Computed values

(10-10) hexagonal lanthanum chloride surface, 13.2 Å film
functional: DFT-PBE
E_vac − E_CBM: 3.89 eV

(11-20) HfSiC2 surface (P3m1), 6.6 Å film
functional: DFT-PBE
E_vac − E_CBM: 2.83 eV

InAl3N4 (P3m1), (11-20) surface, 8.0 Å film
functional: DFT-PBEsol
E_vac − E_CBM: 3.98 eV

rock-salt ScN (Fm-3m), (001) surface, 6.8 Å film
functional: DFT-PBEsol
E_vac − E_CBM: 3.48 eV

(1 0 0) rutile-type silica surface, 8.5 Å film
functional: MS2
E_vac − E_CBM: 3.90 eV
measured: SiO2 (amorphous): electron affinity = 0.9 eV (298 K)

(0 1 0) In5GaAs6 surface (Cm), 19.4 Å film
functional: DFT-r2SCAN
E_vac − E_CBM: 4.50 eV

Sb2Se3 (Pnma), sheet, 2 layers
functional: DFT-HSE06
E_vac − E_CBM: 4.11 eV
measured: Sb2Se3 (Pnma): electron affinity = 4.15 eV

diamond cubic Si (Fd-3m), (111) surface, 15.7 Å film, hydrogen-capped
functional: DFT-PBE
E_vac − E_CBM: 3.83 eV

(0 1 0) tin monosulfide surface (Pnma), 4.0 Å film
functional: DFT-HSE06
E_vac − E_CBM: 3.72 eV
measured: SnS (Pnma): electron affinity = 3.65 eV (single crystal, 300 K, XPS and IPES)

HfZr2Se6 (P-31m), sheet, 2 layers
functional: r2SCAN+rVV10
E_vac − E_CBM: 5.23 eV

(0 0 1) TiGe2O6 surface (C2), 11.6 Å film
functional: HSEsol
E_vac − E_CBM: 4.34 eV

cubic BaCl2 (Fm-3m), (111) surface, 8.4 Å film
functional: DFT (LDA)
E_vac − E_CBM: 1.94 eV

ordered W0.5Mo0.5Se2, ultrathin sheet
functional: HSE06@PBE
E_vac − E_CBM: 3.28 eV

B6C3SeS2, ultrathin sheet
functional: DFT-PBEsol
remark: doubtful
E_vac − E_CBM: 3.69 eV

(1 1 0) rocksalt aluminum nitride surface, 21.5 Å film
functional: DFT-PBE
E_vac − E_CBM: 3.27 eV
measured: AlN (phase not stated): electron affinity = 1.9 eV (clean surface, approximate)

(1 1 0) cubic sodium bismuthide surface, 5.4 Å film
functional: DFT-PBEsol
E_vac − E_CBM: 2.91 eV

silicon diphosphide (Pbam), ultrathin sheet, 1 layer
functional: rev-vdW-DF2
E_vac − E_CBM: 4.26 eV

(0001) β-silicon nitride surface, 5.8 Å film
functional: DFT (LDA)
E_vac − E_CBM: 4.08 eV
measured: Si3N4 (amorphous): electron affinity = 2.1 eV

GeSc2Te4, ultrathin sheet
functional: DFT-PBEsol
E_vac − E_CBM: 4.55 eV

(11-20) thallium indium disulfide-II surface, 3.8 Å film
functional: DFT-PBEsol
E_vac − E_CBM: 4.18 eV

ordered W0.5Mo0.5Te2 (C2/m), ultrathin sheet, 2 layers
functional: DFT (LDA)
E_vac − E_CBM: 4.03 eV

ordered In0.5Ga0.5S (R3m), ultrathin sheet, 3 layers
functional: DFT (LDA)
remark: doubtful
E_vac − E_CBM: 5.44 eV

(1 1 0) zincblende cadmium telluride surface (F-43m), 7.0 Å film
functional: r2SCAN+D4
E_vac − E_CBM: 3.56 eV
measured: CdTe (cubic, F-43m): electron affinity = 4.28 eV

(0 1 0) Ga2AlAs3 surface (Imm2), 18.1 Å film
functional: PBE0@PBE
E_vac − E_CBM: 3.62 eV